DFT results

[rev-vdW-DF2] Zr2WSi2 (zirconium tungsten silicide) (space group #127), (001)-plane biaxial strain: +2.4%: density of states within about 0.2 eV of the Fermi level = 0.342 states/eV per atom, energy relative to the unstrained cell = 19.65 meV/atom, mean in-plane stress, positive in tension = 7.507 GPa
[DFT-PBEsol] NbVRu3Pb2 intermetallic (space group #160): density of states within about 0.2 eV of the Fermi level = 0.162 states/eV per atom
[r2SCAN-L] FeNi intermetallic (space group #123), constrained to the FePt lattice: density of states within about 0.2 eV of the Fermi level = 0.913 states/eV per atom, mean Fermi velocity = 3.831 10⁵ m/s, spin polarisation near the Fermi level = -62.60 %, largest spin moment on one atom = 2.999 μB [expt.: unstrained Fe0.5Ni0.5 (alloy, Fm-3m): ordered moment = 2.6 μB (for Fe, neutron diffraction and magnetometry)]
[DFT (r2SCAN)] SrCaAu2In2 intermetallic (space group #164): density of states within about 0.2 eV of the Fermi level = 0.526 states/eV per atom